vdW-DF-cx predicts that Fe_Cu (site 1 of 6) in Co2NiCu3 in #156 (x_Fe = 16.7%) (remark: doubtful: the cells may be in different spin or electronic states, so their differences needn't come from the stated change) has a spin polarisation near the Fermi level of -49.87 % and a net spin moment of the cell of 9.334 μB. r2SCAN meta-GGA gives In_Fe in a sheet of Fe2Ga2S5 (1 out of 8) (remark: not the ground state) a spin polarisation near the Fermi level of -94.30 %, a net spin moment of the cell of 27 μB and a largest spin moment on one atom of 3.492 μB. r2SCAN meta-GGA gives Cr substituting for Co in Co3Si in P63/mmc (1 in 18) a spin polarisation near the Fermi level of -54.22 %, a net spin moment of the cell of 24.4 μB and a largest spin moment on one atom of 2.149 μB. optPBE-vdW gives Au substituting for Pt in FePtPdNi5 in Amm2 (1 in 4) (remark: doubtful: the average over energy may be far from the value at the Fermi level itself, and can even change the other way) a spin polarisation near the Fermi level of -47.78 %. r2SCAN meta-GGA predicts that S_N (site 7 of 7) in Zr4V3N7 in #160 (x_S = 4.76%) (remark: doubtful) has a spin polarisation near the Fermi level of 27.78 % and a largest spin moment on one atom of 1.752 μB. GGA-PBEsol predicts that Rb3NiO2 in #136 (remark: doubtful) has a spin polarisation near the Fermi level of -98.22 %. r2SCAN meta-GGA gives CrIr(11-20) in #187 (film thickness 4.0 Å) (remark: doubtful) a spin polarisation near the Fermi level of 73.47 %. r2SCAN meta-GGA gives NiCu(001) in #12 (film thickness 4.2 Å) (remark: doubtful) a spin polarisation near the Fermi level of -65.54 %.